formula  case  theory  remark  energy of the transition state less that on the clean surface, both relative to the gas [eV]
reaction Rh(CH2CHCHCH2)(Cp)* → Rh(CH2CHCCH2)(Cp)* + H* on Rh(111) precovered with 12.7 H per nm²  1.57 nm² cell  rev-vdW-DF2  this method missed its lab check on clean surfaces' barriers; the barrier may be too high, as the path starts above the reactants' lowest state; it binds differently on the clean surface  1.87